Simulation summary

Calculations on an interstitial H atom beneath the Rh(100) surface (H: 1.7 at./nm², strongest-binding site 2.15–4.3 Å deep) with rev-vdW-DF2 yield an absorption energy per H atom with respect to H₂ gas (negative when exothermic) of 0.29 eV. With rev-vdW-DF2, we obtain for a subsurface H interstitial at the Mo(321) stepped surface (H: 1.8 at./nm², strongest-binding site 2.15–4.3 Å deep) an absorption energy per H atom with respect to H₂ gas (negative when exothermic) of 0.56 eV. Calculations on subsurface N interstitial at the Al-terminated NiAl(100) surface (N: 1.5 at./nm², strongest-binding site 2.15–4.3 Å deep) with RPBE on rescaled rev-vdW-DF2 geometries (remark: the same calculation in rev-vdW-DF2 missed its lab check on pure metals; the clean slab may be magnetic) yield an energy of absorption per N atom from NH₃ gas with release of 3/2 H₂ gas (negative if exothermic) of 2.61 eV. With BEEF-vdW on rescaled rev-vdW-DF2 geometries, we obtain for subsurface interstitial P under the Si/Ti-terminated C54-TiSi2(131) surface (axes a < b < c, 1.4 P atoms/nm², most stable site 2.15 to 4.3 Å deep) (remark: the same calculation in rev-vdW-DF2 missed its lab check on pure metals; metastable, as a structure with a displaced host atom lies over 1 eV lower) an energy of absorption per P atom from PH₃ gas with release of 3/2 H₂ gas (negative if exothermic) of 2.59 eV and an energy with respect to surface-adsorbed P of 4.29 eV.